Relaxed structures from a DFT study of SiH2I2 adsorbed on Ni/Si-terminated NiSi(111) precovered with 2.6 PF3 per nm²

They can include metastable forms and reference structures, such as a clean host or a free molecule. Learned potentials proposed many of the starting structures, and made any amorphous part.

A slab (F9H2I2Ni42P3Si49), relaxed in rev-vdW-DF2 with the first 51 atoms held:
107
Lattice="12.2077 0 0 -3.6401 9.4845 0 0 0 27.5" pbc="T T F"
Si 10.925 0.632 6
Si 5.643 3.794 6
Si 0.36 6.955 6
Ni 10.224 2.833 6.214
Ni 4.942 5.995 6.214
Ni -0.341 9.156 6.214
Si 5.426 0.475 6.349
Si 0.144 3.637 6.349
Si 7.069 6.798 6.349
Si 1.746 1.488 6.425
Si 8.671 4.65 6.425
Si 3.389 7.811 6.425
Ni 3.874 2.291 6.56
Ni -1.409 5.453 6.56
Ni 5.516 8.614 6.56
Si 8.455 1.331 6.774
Si 3.172 4.492 6.774
Si -2.11 7.654 6.774
Ni 6.365 2.25 7.511
Ni 1.083 5.412 7.511
Ni 8.008 8.573 7.511
Ni -0.119 1.743 7.78
Ni 6.806 4.905 7.78
Ni 1.523 8.066 7.78
Si 9.998 2.662 8.517
Si 4.716 5.824 8.517
Si -0.567 8.985 8.517
Ni 2.372 1.702 8.731
Ni 9.297 4.863 8.731
Ni 4.015 8.025 8.731
Si 6.102 0.357 8.942
Si 4.499 2.505 8.866
Si 0.82 3.518 8.942
Si -0.783 5.667 8.866
Si 7.745 6.68 8.942
Si 6.142 8.828 8.866
Ni 8.229 1.16 9.077
Ni 2.947 4.321 9.077
Ni -2.336 7.483 9.077
Si 0.603 0.2 9.291
Si 7.528 3.361 9.291
Si 2.246 6.522 9.291
Ni 10.721 1.119 10.028
Ni 5.438 4.28 10.028
Ni 0.156 7.441 10.028
Ni 4.236 0.612 10.296
Ni -1.046 3.773 10.296
Ni 5.879 6.934 10.296
Si 2.147 1.531 11.033
Si 9.072 4.692 11.033
Si 3.789 7.854 11.033
Ni 6.716 0.554 11.238
Ni 1.442 3.717 11.232
Ni 8.34 6.904 11.28
Si 8.861 1.371 11.406
Si 3.586 4.516 11.413
Si -0.105 5.532 11.437
Si -1.71 7.683 11.381
Si 6.794 8.722 11.413
Si 5.17 2.381 11.45
Ni 7.315 3.158 11.576
Ni 2.03 6.327 11.572
Ni -3.264 9.483 11.56
Si 6.614 5.367 11.778
Si -0.318 2.225 11.857
Si 1.325 8.541 11.868
Ni 4.475 6.303 12.545
Ni 9.804 3.154 12.592
Ni -0.776 9.463 12.57
Ni 3.282 2.644 12.818
Ni -1.995 5.772 12.797
Ni 4.925 8.949 12.812
Si 6.569 0.315 13.617
Si 1.287 3.49 13.614
Ni 0.458 5.687 13.646
Ni 7.383 8.801 13.623
Ni 5.759 2.544 13.668
Si 8.203 6.552 13.67
Si 0.922 0.031 13.877
Si 7.884 3.257 13.941
Si 2.592 6.374 13.927
Si -1.106 7.536 13.925
Si 9.476 1.226 13.954
Ni 6.412 5.03 13.988
Si 4.217 4.399 14.067
Si 5.828 7.247 14.115
Si 4.177 1.046 14.189
Ni -0.511 1.903 14.193
Ni 1.095 8.241 14.226
Si -1.126 4.212 14.269
P -0.463 1.926 16.298
P 5.237 7.687 16.334
P 0.854 8.139 16.312
H 6.708 1.774 16.432
F 4.655 9.088 16.753
F 0.915 6.717 17
F -0.473 8.648 17.012
F 0 0.612 17.052
F 0.487 2.941 17.059
F 10.436 2.183 17.155
F 4.337 6.743 17.207
F 6.531 7.706 17.217
F 1.876 8.87 17.288
I 3.906 2.942 17.546
Si 6.325 2.475 17.683
I 7.675 4.521 17.814
H 6.565 1.689 18.919

A slab (F9H2I2Ni42P3Si49), relaxed in rev-vdW-DF2 with the first 51 atoms held:
107
Lattice="12.2077 0 0 -3.6401 9.4845 0 0 0 27.5" pbc="T T F"
Si 10.925 0.632 6
Si 5.643 3.794 6
Si 0.36 6.955 6
Ni 10.224 2.833 6.214
Ni 4.942 5.995 6.214
Ni -0.341 9.156 6.214
Si 5.426 0.475 6.349
Si 0.144 3.637 6.349
Si 7.069 6.798 6.349
Si 1.746 1.488 6.425
Si 8.671 4.65 6.425
Si 3.389 7.811 6.425
Ni 3.874 2.291 6.56
Ni -1.409 5.453 6.56
Ni 5.516 8.614 6.56
Si 8.455 1.331 6.774
Si 3.172 4.492 6.774
Si -2.11 7.654 6.774
Ni 6.365 2.25 7.511
Ni 1.083 5.412 7.511
Ni 8.008 8.573 7.511
Ni -0.119 1.743 7.78
Ni 6.806 4.905 7.78
Ni 1.523 8.066 7.78
Si 9.998 2.662 8.517
Si 4.716 5.824 8.517
Si -0.567 8.985 8.517
Ni 2.372 1.702 8.731
Ni 9.297 4.863 8.731
Ni 4.015 8.025 8.731
Si 6.102 0.357 8.942
Si 4.499 2.505 8.866
Si 0.82 3.518 8.942
Si -0.783 5.667 8.866
Si 7.745 6.68 8.942
Si 6.142 8.828 8.866
Ni 8.229 1.16 9.077
Ni 2.947 4.321 9.077
Ni -2.336 7.483 9.077
Si 0.603 0.2 9.291
Si 7.528 3.361 9.291
Si 2.246 6.522 9.291
Ni 10.721 1.119 10.028
Ni 5.438 4.28 10.028
Ni 0.156 7.441 10.028
Ni 4.236 0.612 10.296
Ni -1.046 3.773 10.296
Ni 5.879 6.934 10.296
Si 2.147 1.531 11.033
Si 9.072 4.692 11.033
Si 3.789 7.854 11.033
Ni 6.706 0.57 11.25
Ni 1.436 3.719 11.235
Ni 8.367 6.882 11.208
Si 8.86 1.373 11.38
Si 5.158 2.396 11.414
Si 3.58 4.536 11.398
Si -0.12 5.539 11.444
Si -1.698 7.699 11.392
Si 6.818 8.695 11.443
Ni 0.384 0 11.565
Ni 7.313 3.165 11.561
Ni 2.025 6.32 11.561
Si -0.32 2.217 11.865
Si 6.607 5.385 11.853
Si 1.319 8.536 11.863
Ni 9.801 3.158 12.568
Ni 4.519 6.324 12.583
Ni -0.792 9.482 12.596
Ni 3.271 2.647 12.81
Ni -2.021 5.809 12.787
Ni 4.92 8.952 12.781
Si 6.588 0.316 13.629
Ni 5.763 2.531 13.605
Si 1.249 3.5 13.619
Si 8.188 6.692 13.577
Ni 0.432 5.71 13.657
Ni 7.353 8.886 13.664
Si 0.904 0.094 13.918
Si 9.449 1.243 13.931
Si 7.876 3.245 13.897
Si 2.57 6.374 13.883
Si 4.198 4.403 13.968
Si -1.136 7.564 13.976
Si 4.199 1.04 14.156
Ni -0.557 1.96 14.214
Ni 6.408 5.105 14.189
Ni 1.106 8.255 14.224
Si -1.186 4.267 14.274
Si 5.765 7.412 14.28
P -0.765 2.06 16.318
P 6.513 5.202 16.29
P 1.184 8.099 16.314
I 3.295 2.401 16.914
F 10.015 2.27 16.975
F 7.631 6.099 16.959
F 1.595 6.72 16.965
F 6.822 3.866 17.088
F 2.197 9.016 17.128
F 11.861 0.788 17.161
F 0.003 3.144 17.179
F 5.294 5.676 17.182
F -0.093 8.358 17.219
H 5.99 1.847 18.675
Si 4.553 1.952 19.019
H 3.998 0.708 19.607
I 4.213 3.821 20.554

A slab (F9H2I2Ni42P3Si49), relaxed in rev-vdW-DF2 with the first 51 atoms held:
107
Lattice="12.2077 0 0 -3.6401 9.4845 0 0 0 27.5" pbc="T T F"
Si 10.925 0.632 6
Si 5.643 3.794 6
Si 0.36 6.955 6
Ni 10.224 2.833 6.214
Ni 4.942 5.995 6.214
Ni -0.341 9.156 6.214
Si 5.426 0.475 6.349
Si 0.144 3.637 6.349
Si 7.069 6.798 6.349
Si 1.746 1.488 6.425
Si 8.671 4.65 6.425
Si 3.389 7.811 6.425
Ni 3.874 2.291 6.56
Ni -1.409 5.453 6.56
Ni 5.516 8.614 6.56
Si 8.455 1.331 6.774
Si 3.172 4.492 6.774
Si -2.11 7.654 6.774
Ni 6.365 2.25 7.511
Ni 1.083 5.412 7.511
Ni 8.008 8.573 7.511
Ni -0.119 1.743 7.78
Ni 6.806 4.905 7.78
Ni 1.523 8.066 7.78
Si 9.998 2.662 8.517
Si 4.716 5.824 8.517
Si -0.567 8.985 8.517
Ni 2.372 1.702 8.731
Ni 9.297 4.863 8.731
Ni 4.015 8.025 8.731
Si 6.102 0.357 8.942
Si 4.499 2.505 8.866
Si 0.82 3.518 8.942
Si -0.783 5.667 8.866
Si 7.745 6.68 8.942
Si 6.142 8.828 8.866
Ni 8.229 1.16 9.077
Ni 2.947 4.321 9.077
Ni -2.336 7.483 9.077
Si 0.603 0.2 9.291
Si 7.528 3.361 9.291
Si 2.246 6.522 9.291
Ni 10.721 1.119 10.028
Ni 5.438 4.28 10.028
Ni 0.156 7.441 10.028
Ni 4.236 0.612 10.296
Ni -1.046 3.773 10.296
Ni 5.879 6.934 10.296
Si 2.147 1.531 11.033
Si 9.072 4.692 11.033
Si 3.789 7.854 11.033
Ni 6.723 0.551 11.213
Ni 1.418 3.737 11.246
Ni 8.352 6.873 11.239
Si 8.872 1.336 11.416
Si 5.176 2.359 11.447
Si 3.573 4.505 11.373
Si -0.131 5.559 11.417
Si -1.72 7.687 11.398
Ni 2.027 6.316 11.546
Ni 0.38 0.005 11.631
Ni 7.308 3.149 11.56
Si 6.833 8.687 11.577
Si -0.315 2.218 11.757
Si 1.344 8.54 11.846
Si 6.606 5.368 11.85
Ni 9.758 3.154 12.545
Ni 4.5 6.285 12.531
Ni -0.741 9.463 12.556
Ni 3.274 2.611 12.774
Ni -1.997 5.779 12.833
Ni 4.931 8.975 12.874
Si 6.518 0.351 13.595
Si 1.292 3.418 13.647
Ni 0.473 5.661 13.603
Si 8.202 6.611 13.606
Ni 5.69 2.533 13.662
Si 1.057 0.235 13.943
Ni -0.527 1.901 13.939
Si 7.821 3.224 13.904
Si 4.127 4.381 13.941
Si 2.575 6.38 13.882
Si 9.431 1.317 14.032
Si -1.102 7.564 13.961
Si -1.054 4.104 14.137
Ni 7.376 8.888 14.136
Ni 6.356 5.076 14.218
Si 5.741 7.309 14.158
Ni 1.116 8.24 14.17
Si 4.056 1.088 14.359
P 7.547 8.961 16.243
P 6.14 4.997 16.301
P 1.145 8.292 16.277
F 11.488 0.847 16.986
F 6.091 3.582 17.003
F 4.895 5.636 17.041
F 1.496 6.941 17.038
F 8.671 8.105 16.955
F 2.196 9.213 17.02
I 2.165 2.975 17.068
I -1.685 4.666 17.088
F 7.265 5.636 17.22
F 6.331 8.528 17.168
F -0.124 8.664 17.151
Si 0.309 3.891 18.39
H 0.763 5.091 19.135
H -0.211 2.825 19.282

A slab (F9H2I2Ni42P3Si49), relaxed in rev-vdW-DF2 with the first 51 atoms held:
107
Lattice="12.2077 0 0 -3.6401 9.4845 0 0 0 27.5" pbc="T T F"
Si 10.925 0.632 6
Si 5.643 3.794 6
Si 0.36 6.955 6
Ni 10.224 2.833 6.214
Ni 4.942 5.995 6.214
Ni -0.341 9.156 6.214
Si 5.426 0.475 6.349
Si 0.144 3.637 6.349
Si 7.069 6.798 6.349
Si 1.746 1.488 6.425
Si 8.671 4.65 6.425
Si 3.389 7.811 6.425
Ni 3.874 2.291 6.56
Ni -1.409 5.453 6.56
Ni 5.516 8.614 6.56
Si 8.455 1.331 6.774
Si 3.172 4.492 6.774
Si -2.11 7.654 6.774
Ni 6.365 2.25 7.511
Ni 1.083 5.412 7.511
Ni 8.008 8.573 7.511
Ni -0.119 1.743 7.78
Ni 6.806 4.905 7.78
Ni 1.523 8.066 7.78
Si 9.998 2.662 8.517
Si 4.716 5.824 8.517
Si -0.567 8.985 8.517
Ni 2.372 1.702 8.731
Ni 9.297 4.863 8.731
Ni 4.015 8.025 8.731
Si 6.102 0.357 8.942
Si 4.499 2.505 8.866
Si 0.82 3.518 8.942
Si -0.783 5.667 8.866
Si 7.745 6.68 8.942
Si 6.142 8.828 8.866
Ni 8.229 1.16 9.077
Ni 2.947 4.321 9.077
Ni -2.336 7.483 9.077
Si 0.603 0.2 9.291
Si 7.528 3.361 9.291
Si 2.246 6.522 9.291
Ni 10.721 1.119 10.028
Ni 5.438 4.28 10.028
Ni 0.156 7.441 10.028
Ni 4.236 0.612 10.296
Ni -1.046 3.773 10.296
Ni 5.879 6.934 10.296
Si 2.147 1.531 11.033
Si 9.072 4.692 11.033
Si 3.789 7.854 11.033
Ni 1.435 3.719 11.235
Ni 8.367 6.882 11.208
Ni 6.706 0.57 11.25
Si 8.86 1.373 11.38
Si 5.158 2.396 11.414
Si 3.58 4.537 11.398
Si -0.12 5.539 11.445
Si -1.698 7.699 11.393
Si 6.818 8.695 11.444
Ni 0.384 0 11.565
Ni 7.313 3.165 11.56
Ni 2.025 6.32 11.562
Si -0.321 2.217 11.865
Si 6.607 5.385 11.853
Si 1.318 8.535 11.863
Ni 9.801 3.158 12.568
Ni 4.519 6.324 12.583
Ni -0.792 9.482 12.597
Ni 3.271 2.648 12.81
Ni -2.021 5.809 12.788
Ni 4.92 8.951 12.781
Si 6.588 0.316 13.629
Ni 5.764 2.531 13.604
Si 1.249 3.5 13.619
Si 8.187 6.692 13.578
Ni 0.432 5.711 13.658
Ni 7.353 8.886 13.664
Si 0.903 0.094 13.918
Si 9.449 1.243 13.93
Si 7.877 3.245 13.896
Si 2.57 6.376 13.884
Si 4.198 4.404 13.967
Si -1.136 7.564 13.976
Si 4.199 1.041 14.155
Ni -0.558 1.961 14.214
Ni 6.408 5.105 14.189
Ni 1.105 8.256 14.224
Si -1.186 4.268 14.275
Si 5.764 7.412 14.283
P -0.771 2.061 16.318
P 6.508 5.195 16.29
P 1.182 8.102 16.314
I 3.279 2.395 16.895
F 10.007 2.272 16.972
F 7.626 6.087 16.964
F 1.593 6.723 16.967
F 6.812 3.856 17.085
F 2.191 9.021 17.13
F 11.851 0.788 17.161
F -0.004 3.143 17.182
F 5.288 5.67 17.181
F -0.097 8.358 17.216
H 5.946 1.841 18.698
Si 4.503 1.945 19.019
H 3.941 0.7 19.598
I 4.132 3.813 20.546

A slab (F9H2I2Ni42P3Si49), relaxed in rev-vdW-DF2 with the first 51 atoms held:
107
Lattice="12.2077 0 0 -3.6401 9.4845 0 0 0 27.5" pbc="T T F"
Si 10.925 0.632 6
Si 5.643 3.794 6
Si 0.36 6.955 6
Ni 10.224 2.833 6.214
Ni 4.942 5.995 6.214
Ni -0.341 9.156 6.214
Si 5.426 0.475 6.349
Si 0.144 3.637 6.349
Si 7.069 6.798 6.349
Si 1.746 1.488 6.425
Si 8.671 4.65 6.425
Si 3.389 7.811 6.425
Ni 3.874 2.291 6.56
Ni -1.409 5.453 6.56
Ni 5.516 8.614 6.56
Si 8.455 1.331 6.774
Si 3.172 4.492 6.774
Si -2.11 7.654 6.774
Ni 6.365 2.25 7.511
Ni 1.083 5.412 7.511
Ni 8.008 8.573 7.511
Ni -0.119 1.743 7.78
Ni 6.806 4.905 7.78
Ni 1.523 8.066 7.78
Si 9.998 2.662 8.517
Si 4.716 5.824 8.517
Si -0.567 8.985 8.517
Ni 2.372 1.702 8.731
Ni 9.297 4.863 8.731
Ni 4.015 8.025 8.731
Si 6.102 0.357 8.942
Si 4.499 2.505 8.866
Si 0.82 3.518 8.942
Si -0.783 5.667 8.866
Si 7.745 6.68 8.942
Si 6.142 8.828 8.866
Ni 8.229 1.16 9.077
Ni 2.947 4.321 9.077
Ni -2.336 7.483 9.077
Si 0.603 0.2 9.291
Si 7.528 3.361 9.291
Si 2.246 6.522 9.291
Ni 10.721 1.119 10.028
Ni 5.438 4.28 10.028
Ni 0.156 7.441 10.028
Ni 4.236 0.612 10.296
Ni -1.046 3.773 10.296
Ni 5.879 6.934 10.296
Si 2.147 1.531 11.033
Si 9.072 4.692 11.033
Si 3.789 7.854 11.033
Ni 6.708 0.568 11.244
Ni 1.436 3.72 11.229
Ni 8.367 6.882 11.207
Si 8.861 1.373 11.381
Si 5.159 2.394 11.421
Si 3.582 4.535 11.4
Si -0.119 5.538 11.446
Si -1.697 7.699 11.394
Si 6.816 8.696 11.443
Ni 0.383 0 11.564
Ni 7.31 3.164 11.563
Ni 2.024 6.319 11.559
Si -0.32 2.219 11.86
Si 6.608 5.386 11.856
Si 1.32 8.536 11.864
Ni 9.8 3.159 12.57
Ni 4.519 6.324 12.582
Ni -0.794 9.483 12.595
Ni 3.269 2.65 12.805
Ni -2.019 5.811 12.788
Ni 4.918 8.954 12.784
Si 6.585 0.326 13.623
Ni 5.749 2.541 13.626
Si 1.25 3.502 13.613
Si 8.193 6.695 13.577
Ni 0.432 5.714 13.66
Ni 7.355 8.888 13.662
Si 0.907 0.096 13.917
Si 9.448 1.245 13.935
Si 7.871 3.242 13.894
Si 2.569 6.373 13.879
Si 4.196 4.41 13.973
Si -1.131 7.566 13.984
Si 4.189 1.036 14.154
Ni -0.557 1.962 14.204
Ni 6.415 5.109 14.196
Ni 1.115 8.258 14.227
Si -1.183 4.269 14.276
Si 5.771 7.408 14.272
P -0.751 2.065 16.306
P 6.563 5.193 16.299
P 1.244 8.115 16.318
I 3.443 2.381 16.886
F 7.684 6.106 16.942
F 10.047 2.33 16.98
F 1.678 6.739 16.962
F 11.827 0.767 17.139
F 6.9 3.863 17.086
F 2.252 9.044 17.111
F 0.077 3.101 17.172
F 5.355 5.662 17.21
F -0.028 8.348 17.246
H 1.726 0.376 18.826
Si 2.803 1.363 19.078
H 4.028 0.753 19.652
I 1.987 3.118 20.569

A slab (F9H2I2Ni42P3Si49), relaxed in rev-vdW-DF2 with the first 51 atoms held:
107
Lattice="12.2077 0 0 -3.6401 9.4845 0 0 0 27.5" pbc="T T F"
Si 10.925 0.632 6
Si 5.643 3.794 6
Si 0.36 6.955 6
Ni 10.224 2.833 6.214
Ni 4.942 5.995 6.214
Ni -0.341 9.156 6.214
Si 5.426 0.475 6.349
Si 0.144 3.637 6.349
Si 7.069 6.798 6.349
Si 1.746 1.488 6.425
Si 8.671 4.65 6.425
Si 3.389 7.811 6.425
Ni 3.874 2.291 6.56
Ni -1.409 5.453 6.56
Ni 5.516 8.614 6.56
Si 8.455 1.331 6.774
Si 3.172 4.492 6.774
Si -2.11 7.654 6.774
Ni 6.365 2.25 7.511
Ni 1.083 5.412 7.511
Ni 8.008 8.573 7.511
Ni -0.119 1.743 7.78
Ni 6.806 4.905 7.78
Ni 1.523 8.066 7.78
Si 9.998 2.662 8.517
Si 4.716 5.824 8.517
Si -0.567 8.985 8.517
Ni 2.372 1.702 8.731
Ni 9.297 4.863 8.731
Ni 4.015 8.025 8.731
Si 6.102 0.357 8.942
Si 4.499 2.505 8.866
Si 0.82 3.518 8.942
Si -0.783 5.667 8.866
Si 7.745 6.68 8.942
Si 6.142 8.828 8.866
Ni 8.229 1.16 9.077
Ni 2.947 4.321 9.077
Ni -2.336 7.483 9.077
Si 0.603 0.2 9.291
Si 7.528 3.361 9.291
Si 2.246 6.522 9.291
Ni 10.721 1.119 10.028
Ni 5.438 4.28 10.028
Ni 0.156 7.441 10.028
Ni 4.236 0.612 10.296
Ni -1.046 3.773 10.296
Ni 5.879 6.934 10.296
Si 2.147 1.531 11.033
Si 9.072 4.692 11.033
Si 3.789 7.854 11.033
Ni 6.721 0.559 11.239
Ni 1.443 3.729 11.206
Ni 8.339 6.896 11.284
Si 8.845 1.355 11.396
Si 3.587 4.52 11.408
Si -1.707 7.644 11.406
Si 6.803 8.717 11.401
Si 5.177 2.383 11.456
Si -0.115 5.524 11.468
Ni 7.294 3.174 11.551
Ni 2.014 6.316 11.567
Ni -3.241 9.481 11.558
Si 6.584 5.381 11.795
Si -0.282 2.227 11.894
Si 1.352 8.541 11.864
Ni 9.765 3.109 12.497
Ni -0.747 9.434 12.541
Ni 4.45 6.309 12.58
Ni 3.293 2.635 12.799
Ni -2.006 5.712 12.836
Ni 4.972 8.975 12.834
Si 6.641 0.319 13.638
Si 1.291 3.514 13.568
Ni 7.427 8.78 13.593
Ni 5.826 2.56 13.684
Ni 0.353 5.586 13.74
Si 8.193 6.529 13.668
Si 7.949 3.492 13.856
Si 2.499 6.288 13.912
Si -2.651 9.288 13.888
Si 9.72 1.22 13.993
Ni 6.343 5.091 14.01
Si -1.059 7.472 13.958
Si 4.259 1.017 14.072
Si 4.179 4.378 14.051
Ni -0.184 1.779 14.236
Si 5.81 7.318 14.161
Ni 1.131 8.224 14.222
Si -1.35 3.98 14.355
P 9.124 2.598 15.952
P 0.616 1.923 16.217
H 6.597 5.059 16.154
F 2.205 1.873 16.323
P 1.065 8.304 16.317
F 7.836 1.736 16.455
I 5.087 7.717 16.948
F 0.433 3.255 17.049
F 8.737 3.825 16.977
F 10.118 1.943 17.056
F 1.323 6.972 17.129
F -0.265 8.734 17.069
F 2.053 9.245 17.117
I 9.006 7.02 17.337
F 0.339 0.882 17.367
Si 6.826 5.931 17.359
H 6.507 5.346 18.689
